Simulation summary

Crystal & Case & Method & Remark & Result \\
\hline
non-defect Al-O bond near the interface of a-InGaZn$_4$O$_7$ covered by a-Al$_2$O$_3$ & 0.9 Å into the amorphous Al2O3 from interface 1, total charge 0, reaction: Al-O + H2 → Al-H + H-O & HSE06 & one path at one site in one model; not checked against measurements & energy of the transition state with respect to the neutral site plus free H$_2$ 2.03 eV; final-state energy relative to the isolated neutral site and gas-phase H$_2$ 1.57 eV \\
an O vacancy near the interface of monoclinic HfO2(001) on amorphous SiO2 & 1.5 Å into the monoclinic HfO2 from interface 1, total charge 0, reaction: the O vacancy + H2 → 2 H on its cations & RPBE & one path at one site in one model; the H2 is bound to the site; a doubtful saddle; no saddle lies above both ends; not checked against measurements & energy of the transition state with respect to the neutral site plus free H$_2$ 0.20 eV \\
non-defect Hf-O bond near the interface of a-InGaZn$_4$O$_7$ covered by a-HfO$_2$ & 0.9 Å into the amorphous HfO2 from interface 1, total charge 0, reaction: Hf-O + H2 → Hf-H + H-O & RPBE & one path at one site in one model; not checked against measurements & energy of the transition state with respect to the neutral site plus free H$_2$ 1.86 eV; final-state energy relative to the isolated neutral site and gas-phase H$_2$ 1.06 eV \\
non-defect Ga-O bond near the interface of a-InGa$_3$Zn$_2$O$_8$ covered by a-Al$_2$O$_3$ & 1.3 Å into the amorphous Al2O3 from interface 1, total charge 0, reaction: among the atoms of Ga-O + H2, a step that breaks H-H and forms O-H and Al-H & RPBE & one path at one site in one model; a more direct path may be much lower; a higher saddle may be missing; not checked against measurements & energy of the transition state with respect to the neutral site plus free H$_2$ 2.97 eV \\
an O vacancy near the interface of amorphous HfO2 on amorphous InGa3Zn2O8 & 0.2 Å into the amorphous HfO2 from interface 1, total charge 0, reaction: the O vacancy + H2 → 2 H on its cations & HSE06 & one path at one site in one model; may include a change elsewhere in the stack; not checked against measurements & energy of the transition state with respect to the neutral site plus free H$_2$ 1.46 eV \\
O vacancy in the vicinity of the a-InGaZnO$_4$/a-Al$_2$O$_3$ interface & 6.4 Å into the amorphous InGaZnO4 from interface 1, total charge 0, reaction: the O vacancy + H2 → 2 H on its cations & HSE06 & one path at one site in one model; an end point may not be fully relaxed; more than one step, with one saddle converged; not checked against measurements & energy of the transition state with respect to the neutral site plus free H$_2$ 2.10 eV \\
O vacancy in the vicinity of the a-In$_3$GaZn$_2$O$_8$/a-HfO$_2$ interface & 2.9 Å into the amorphous In3GaZn2O8 from interface 1, total charge 0, reaction: the O vacancy + H2 → 2 H on its cations & r2SCAN & one path at one site in one model; not checked against measurements & energy of the transition state with respect to the neutral site plus free H$_2$ 2.06 eV; final-state energy relative to the isolated neutral site and gas-phase H$_2$ 0.90 eV \\
O vacancy near the (11$\bar{2}$0)-oriented 4H-SiC/SiO$_2$ interface & 0.0 Å into the amorphous SiO2 from interface 1, total charge 0, reaction: Si-Si + H2 → Si-H + H-Si & r2SCAN & one path at one site in one model; may include a change elsewhere in the stack; not checked against measurements & energy of the transition state with respect to the neutral site plus free H$_2$ 2.19 eV; final-state energy relative to the isolated neutral site and gas-phase H$_2$ 0.38 eV \\
a regular Al-O bond near the interface of Al2O3 on cation-terminated In0.5Ga0.5As(001) & 1.3 Å into the amorphous Al2O3 from interface 1, the upper cation-terminated (001) face of In0.5Ga0.5As against Al2O3, total charge 0, reaction: among the atoms of Al-O + H2, a step that breaks Ga-O, O-Al, O-Al and H-H and forms Ga-H, In-O and O-H & r2SCAN+rVV10 & one path at one site in one model; a more direct path may be much lower; not checked against measurements & energy of the transition state with respect to the neutral site plus free H$_2$ 2.15 eV \\
non-defect Si-O bond near the interface of a-InGaZnO$_4$ covered by a-SiO$_2$ & 0.1 Å into the amorphous InGaZnO4 from interface 2, total charge 0, reaction: Si-O + H2 → Si-H + H-O & RPBE & one path at one site in one model; an end point may not be fully relaxed; more than one step, with one saddle converged; not checked against measurements & energy of the transition state with respect to the neutral site plus free H$_2$ 2.50 eV \\
ordinary near-interfacial Si–Si bond in a SiO$_2$-on-Si$_{0.5}$Ge$_{0.5}$(001) stack (Si$_{0.5}$Ge$_{0.5}$ strained to a$_∥$ = a_Si) & 1.6 Å into the Si0.5Ge0.5 from interface 1, total charge 0, reaction: Si-Si + H2 → Si-H + H-Si & RPBE & one path at one site in one model; not checked against measurements & energy of the transition state with respect to the neutral site plus free H$_2$ 2.53 eV; final-state energy relative to the isolated neutral site and gas-phase H$_2$ 1.19 eV \\
regular Si-O bond near the interface of HfO2/SiO2 on Si0.75Ge0.25(001) strained to Si & 0.5 Å into the amorphous SiO2 from interface 1, the upper (001) face of Si0.75Ge0.25 against SiO2, total charge 0, reaction: Si-O + H2 → Si-H + H-O & RPBE & one path at one site in one model; may include a change elsewhere in the stack; not checked against measurements & energy of the transition state with respect to the neutral site plus free H$_2$ 2.32 eV; final-state energy relative to the isolated neutral site and gas-phase H$_2$ 1.48 eV \\
an O vacancy near the interface of amorphous Al2O3 on bixbyite In2O3(001) & 0.1 Å into the bixbyite In2O3 from interface 2, total charge 0, reaction: the O vacancy + H2 → 2 H on its cations & HISS & one path at one site in one model; may include a change elsewhere in the stack; more than one step, with one saddle converged; not checked against measurements & energy of the transition state with respect to the neutral site plus free H$_2$ 2.31 eV \\
normal Si-Si bond close to the Si(001)/SiO$_2$ interface in model 3 & 1.6 Å into the Si from interface 1, total charge 0, reaction: Si-Si + H2 → Si-H + H-Si & r2SCAN+rVV10 & one path at one site in one model; not checked against measurements & energy of the transition state with respect to the neutral site plus free H$_2$ 2.27 eV; final-state energy relative to the isolated neutral site and gas-phase H$_2$ 0.68 eV \\
O vacancy in the vicinity of the a-SiO$_2$/a-Al$_2$O$_3$ interface & 6.1 Å into the amorphous SiO2 from interface 1, total charge 0, reaction: among the atoms of Si-Si + H2, a step that breaks H-H and forms Si-H and Si-H & HSE06 & one path at one site in one model; a more direct path may be much lower; may include a change elsewhere in the stack; not checked against measurements & energy of the transition state with respect to the neutral site plus free H$_2$ 1.03 eV \\
vacant O site near the interface of SiO$_2$ on both polar faces of Al$_{0.25}$Ga$_{0.75}$N & 1.0 Å into the amorphous SiO2 from interface 1, the metal face, (0001), of Al0.25Ga0.75N against SiO2, total charge 0, reaction: the O vacancy + H2 → 2 H on its cations & HSE06 & one path at one site in one model; not checked against measurements & energy of the transition state with respect to the neutral site plus free H$_2$ 1.11 eV; final-state energy relative to the isolated neutral site and gas-phase H$_2$ -0.26 eV \\